r2SCAN predicts that SrMnN3 in Cmcm has an avg. Im ε_inter for λ from 800 to 2500 nm of 16.
r2SCAN gives SrAgGe2 in P21/m an avg. Im ε_inter for λ from 800 to 2500 nm of 15.
r2SCAN predicts that ScAlSn in Cmcm has an avg. Im ε_inter for λ from 800 to 2500 nm of 36.
r2SCAN predicts that titanium palladium carbide (Ti₆PdC₄) in Cmcm has an avg. Im ε_inter for λ from 800 to 2500 nm of 38.
r2SCAN gives the Hf-Ir-Zn compound Hf₄Ir₅Zn in P4/mmm an avg. Im ε_inter for λ from 800 to 2500 nm of 22.
r2SCAN gives lanthanum magnesium silicide (LaMgSi₂) in I4₁/amd an avg. Im ε_inter for λ from 800 to 2500 nm of 28.
r2SCAN gives scandium gold silicide (Sc₂AuSi₃) in Fmmm an avg. Im ε_inter for λ from 800 to 2500 nm of 27.
r2SCAN predicts that the Ti-Ta-Co-Zn compound Ti₅Ta₂Co₂Zn in P4/mbm has an avg. Im ε_inter for λ from 800 to 2500 nm of 41.